Simulation summary

r2SCAN meta-GGA run on amorphous InZnO_x (In/Zn = 1/5), Zn atom (bonded to 4 O; to 3 O without the defect; 3.12 Å from the defect) at an O vacancy (charge +2; the missing O was bonded to 1 In and 2 Zn; nearest metals In at 2.1 Å, Zn at 2.3 Å, Zn at 2.4 Å, Zn at 3.1 Å and Zn at 3.1 Å) (remark: not checked against measurements; a learned potential made the glass; without the cell's charged background, about 0.2 eV higher per unit of positive charge; with the core hole its sign may differ) finished: initial-state zinc 1s core-electron binding energy minus its mean value in the film without defects = 0.46 eV, Zn 1s BE shift (initial state only, same atom, defective minus pristine) = 0.01 eV
RPBE//rev-vdW-DF2 run on NH2NH adsorbed on a (111) rhodium surface already carrying 1.9 ethylcyclopentadienyl ligands per square nanometer, 1.57 nm² cell (remark: the same calculation in rev-vdW-DF2 missed its lab check on clean surfaces; the clean surface's cell may differ in width) finished: adsorption energy penalty vs. the clean surface (positive = weaker binding) = 0.12 eV
HSE06 hybrid DFT run on GaN (gallium mononitride), Ag-on-Ga substitution, charge 0, spin 1, about Cs symmetry, nucleus: Ga with 4 N at 1.93 to 1.95 Å, 1.93 Å from the atom with the most spin, mean of 2 alike (remark: the isotropic part lacks core polarization) finished: ⁶⁹Ga principal hyperfine coupling constant (smallest in magnitude) = -34.5 MHz, intermediate-magnitude principal value of the ⁶⁹Ga hyperfine tensor = -34.7 MHz, largest-magnitude principal value of the ⁶⁹Ga hyperfine tensor = -36.1 MHz
r2SCAN+rVV10 run on Be-Ge co-doped wurtzite GaN with 12.5% Be and 12.5% Ge on the cation sites, stress-free, one quasi-random Ga36Be6Ge6N48 cell, uniform polarization reversal through the layered hexagonal structure finished: V/N_cation at the transition state = 21.51 Å^3, transition-state c/a ratio = 1.478, computed bandgap (at the transition state) = 1.4 eV
r2SCAN+rVV10//rev-vdW-DF2 run on reaction Ir(CH2CHCHCH2)(Cp)* → Ir(CH2CHCHCH2)* + (Cp)* on Ir(211) precovered with 7.7 O per nm², 1.82 nm² cell (remark: the same calculation in rev-vdW-DF2 missed its lab check on clean surfaces' barriers; the barrier may be too high, as the path starts above the reactants' lowest state; the clean surface was searched harder than the layer; DFT didn't follow the whole path; the clean surface's value is doubtful) finished: ΔΔE_TS (covered − clean, each vs. gas phase) = 3.70 eV
HSE06 hybrid DFT run on zinc-blende aluminum monophosphide (space group F-43m), Zn at an interstitial site, charge +2 finished: interatomic separation r(Zn-P) for the 4 P atoms closest to Zn = 2.39 Å, k_stretch(Zn–P) for the 4 nearest P atoms = 4.0 eV/Å², interatomic separation r(Zn-Al) for the 6 Al atoms closest to Zn = 2.85 Å, k_stretch(Zn–Al) for the 6 nearest Al atoms = 2.0 eV/Å²
r2SCAN on HSE06 geometries run on AlN (aluminium nitride), Mg–Ge defect pair (Mg_Al–Ge_Al), charge +1, spin 1/2, about Cs symmetry, nucleus: Ge with 4 N at 1.85 to 1.88 Å, part of the defect, 4.95 Å from the atom with the most spin (remark: the isotropic part lacks core polarization) finished: ⁷³Ge isotropic HF parameter a = 0.51 MHz, anisotropic ⁷³Ge hyperfine coupling constant b (A∥ = a + 2b) = -0.12 MHz
r2SCAN molecular dynamics run on clean Mo(110) surface after addition of 7.2 Cl/nm², recoil ejection of MoCl from the surface, kick along the outward normal to the group MoCl as a whole with ligands that it shared with its neighbours, which has 10 Mo-Mo, 1 Mo-Cl and 2 Cl-Mo bonds to the surface and whose Mo lies 1.90 Å below the highest atom, 0.84 nm² cell at 0 K, one trajectory after a recoil of 10.42 eV finished: ΔPE at 148.44 fs = 8.06 eV, ΔPE at 197.56 fs = 8.12 eV, ΔPE at 255.61 fs = 8.41 eV
r2SCAN+rVV10 run on bare Ni(111), reaction TiCl4 → TiCl3* + Cl* (dissociative adsorption), 0.83 nm² cell (remark: this method missed its lab check on barriers) finished: activation energy from the adsorbed state = 0.27 eV, transition state energy with respect to the isolated reactants = -2.43 eV, Eb,rev from an intermediate state = 0.32 eV, overall barrier height, largest energy difference between any state and a later, higher one = 0.27 eV
LAK on r2SCAN geometries run on O-doped GaP (F-43m, 7.7×10²⁰ cm⁻³, 3.12% of P sites substituted), periodic array of neutral dopants, at the undoped r2SCAN lattice, no spin-orbit coupling (remark: not checked against measurements) finished: doped-to-undoped conduction band velocity ratio at the filling level for one electron per dopant, corrected for supercell band folding = 0.80, conduction-band unfolding weight at the nominal Fermi energy for one electron per impurity = 76 %, proportion of conduction-band wavefunction weight on O sites at EF assuming one electron per dopant = 2.8 %, contribution of the replaced host atom to the conduction band before doping, at the Fermi level for one electron per dopant = 1.2 %
r2SCAN+rVV10 run on one Br atom on free-standing graphene with a Stone-Wales defect, where it lands (remark: within the noise) finished: guest harmonic frequency ω (mode 2 in descending order, sheet held rigid) = 62 cm^-1, fixed-sheet ν̃_harm of the 3rd highest guest mode = 59 cm^-1
r2SCAN on HSE06 geometries run on rutile germanium oxide (space group P42/mnm), Si–Ga defect pair (Si_Ge–Ga_Ge), charge 0, spin 1/2, about Cs symmetry, nucleus: O with 3 Ge at 1.86 to 1.92 Å, 2.6 Å from the atom with the most spin, mean of 2 alike finished: ¹⁷O NQCC = 7.36 MHz, Voronoi spin population of the atom = 0.029 electrons